With DFT-r2SCAN, we obtain for KS$_4$SiY in P2$_1$ a powder d of 2.18 pm/V, a largest d with pump and harmonic polarised alike of 4.69 pm/V and a Miller ratio of 0.064 pm/V.
With r²SCAN+rVV10 and r²SCAN, we obtain for bismuth selenide in P$\bar{3}$m1 a mean longitudinal polar phonon of 19 meV.
With DFT-r2SCAN, we obtain for ordered Ga$_{0.2}$Al$_{0.8}$P in Imm2 (at T = 600 K) a median free path (heat carriers) of 130 nm, a median speed (heat carriers) of 3.8 km/s and a median lifetime (heat carriers) of 33 ps.
With DFT-r2SCAN, we obtain for rhombohedral lanthanum tungsten nitride (remark: signs depend on the cell's orientation) an ions' part of the Pockels coefficient (r51) of -14.9 pm/V, an ions' part of the Pockels coefficient (r33) of -13.2 pm/V, an ions' part of the Pockels coefficient (r13) of -6.55 pm/V and an ions' part of the Pockels coefficient (r22) of -6.81 pm/V.